First-principles data

HSE06 run on monoclinic HfO2 (P21/c), Nb on Hf's site next to Si on Hf's site, charge 0, spin 1/2, about C1 symmetry, nucleus: Nb with 7 O at 2.01 to 2.27 Å, part of the defect and with the most spin (remark: not checked against measurements; the sign means little, as η is near 1) finished: quadrupole coupling eQVzz/h of ⁹³Nb = -79.4 MHz, field-gradient asymmetry η = 0.91